Calculated properties

Formula	Case	Theory	Remark	s-projected atomic spin population (PAW sphere) [electrons]	n_p↑ − n_p↓ within the atomic PAW sphere [electrons]	d-projected spin population within the atomic PAW sphere [electrons]
am-InGaZnO4	In atom (neighbours O at 2.09, 2.12, 2.19, 2.20 and 2.20 Å; nearest metal Ga at 2.92 Å; 6.23 Å from the defect) at an O vacancy holding one H (charge 0; as H on metal; the missing O was bonded to 1 In, 1 Ga and 1 Zn; nearest metals Ga at 1.8 Å, Zn at 2.1 Å, In at 2.5 Å, Zn at 2.7 Å and Zn at 3.2 Å)	LAK on r2SCAN geometries	a learned potential made the glass; it may ionize in a larger cell; this form is never the stable one in HSE06	0.003	-0.001	0.000